With r²SCAN+rVV10, we obtain for YGaBr (P-3m1) a formation enthalpy of -1.43 eV per atom.
Calculations on La3NiGa10 (Pmmm) with r2SCAN meta-GGA yield an unscreened Drude plasma frequency ħω_p of 3.34 eV, a minimum principal-axis bare plasma energy ħω_p,min of 2.00 eV, a lowest plasmon energy ħω_pl of 13.81 eV, a solar absorptivity of the opaque material of 43 %, a light transmittance τv of a 10 nm layer of 20 % and a hyperbolic bandwidth of 0.00 eV.
With r2SCAN meta-GGA, we obtain for MgAuAl4Ge2 (R-3m) a gold 5d occupation number per atom of 9.5, an occupied Au 5d band center relative to the Fermi level of -6.57 eV, an aluminum 3p occupation number per atom of 2.1, an occupied Al 3p band center relative to the Fermi level of -4.36 eV, a germanium 4s occupation number per atom of 1.4 and an occupied Ge 4s band center relative to the Fermi level of -8.67 eV.
With r2SCAN meta-GGA, we obtain for Hg-1212 (Ba2CaCu2HgO6) an effective mass of conduction electrons within the a–b plane of 0.62 m_e and a c-axis electron effective mass of 20 m_e.
With r²SCAN+rVV10, we obtain for AgAl5Te8 (P-42m) a mean net atomic charge of Ag from Bader analysis of 0.12 e, a mean net atomic charge of Al from Bader analysis of 1.97 e and a mean net atomic charge of Te from Bader analysis of -1.24 e.
With r2SCAN meta-GGA, we obtain for Zr4Co2In3Sn2 (P2/m) a DOS at the Fermi level of 0.45 per eV per atom.
With r2SCAN meta-GGA, we obtain for La2Ir2Sn (C2/c) an electric field gradient Vzz at La of -11.1 ×10²¹ V/m², a (Vxx − Vyy)/Vzz at the La site of 0.99, an abs(CQ) for La of 55.2 MHz, a highest La NQR frequency of 10.6 MHz, an electric field gradient Vzz at Sn of 5.51 ×10²¹ V/m² and a (Vxx − Vyy)/Vzz at the Sn site of 0.34.
Calculations on Rb2TlTiCl6 (Pmmn) with r²SCAN+U+rVV10 yield a local magnetic moment on Ti of 0.83 μB.